Computed values

Task: estimate the GGA-PBEsol result for tetragonal CdSc₂O₄ (P4̄2m).
Answer: CBM effective mass 0.47 m₀

Task: estimate the r²SCAN result for monoclinic PbCd₃Se₂S₂ (C2) (remark: doubtful).
Answer: CBM effective mass 0.59 m₀

Task: estimate the OFR2 result for Na4H2O2BrCl (Pm).
Answer: CBM effective mass 0.39 m₀

Task: estimate the GGA-PBEsol result for trigonal Li₆PN (P3̄m1) (2/2 superlattice).
Answer: CBM effective mass 0.30 m₀

Q: What does HISS give for monoclinic ordered Hf₀.₅Ti₀.₅Si₂C₃ (Cm)?
A: The CBM effective mass is 0.36 m₀.

Q: What does r2SCAN+D3(BJ) give for rhombohedral ordered In₀.₇₅Ga₀.₂₅Te (R3m) (remark: doubtful)?
A: The CBM effective mass is 0.11 m₀.

Q: What does r²SCAN give for tetragonal Y₃O₄I (P4/mmm)?
A: The CBM effective mass is 0.84 m₀.

Q: What does TASK give for orthorhombic Cs₂Li₂ZrSe₄ (C222) (remark: doubtful)?
A: The CBM effective mass is 1.71 m₀.

Q: What does mBJ give for hexagonal ordered RbZnAs₀.₅Sb₀.₅ (P6̄m2)?
A: The CBM effective mass is 0.12 m₀.

Q: What does r²SCAN give for Zn6SeSTe4 (I222)?
A: The CBM effective mass is 0.10 m₀.

Q: What does MVS give for tetragonal PbHg₂MgS₄ (I4̄)?
A: The CBM effective mass is 1.05 m₀.

Task: estimate the r2SCAN+D3(BJ) result for monoclinic YLu₂F₃Br₆ (C2/m).
Answer: CBM effective mass 0.71 m₀

Task: estimate the AK13 result for rhombohedral In₆GaP₄As₃ (R3m).
Answer: CBM effective mass 0.10 m₀

Q: What does TASK give for orthorhombic ordered Ga₀.₅Al₀.₅Se (Pnma)?
A: The CBM effective mass is 0.47 m₀.

Q: What does r²SCAN give for orthorhombic Ga₃B₂P₅ (Imm2) (remark: doubtful)?
A: The CBM effective mass is 0.36 m₀.

Task: estimate the GGA-PBEsol result for Be2Ge2P3As (C2).
Answer: CBM effective mass 0.33 m₀

Task: estimate the MS0 result for rhombohedral KLi₂Sb (R3m).
Answer: CBM effective mass 0.26 m₀

Task: estimate the GGA-PBEsol result for orthorhombic Sr₂CaMgO₄ (Cmmm).
Answer: CBM effective mass 0.34 m₀

Q: What does r²SCAN give for trigonal SrMgS₂O₈ (P3̄m1)?
A: The CBM effective mass is 0.53 m₀.

Task: estimate the HSE result for MgInGaTe4 (I-4).
Answer: CBM effective mass 0.17 m₀

Q: What does HSE give for KLiCdTe2 (I-4m2)?
A: The CBM effective mass is 0.18 m₀.

Q: What does GGA-PBEsol give for monoclinic ordered LiGaS₁.₅Se₀.₅ (C2)?
A: The CBM effective mass is 0.30 m₀.

Q: What does r2SCAN+rVV10 give for CaBi2O6 (P-31m)?
A: The CBM effective mass is 0.37 m₀.

Q: What does GGA-PBEsol give for trigonal LiYS₂ (P3̄m1)?
A: The CBM effective mass is 0.55 m₀.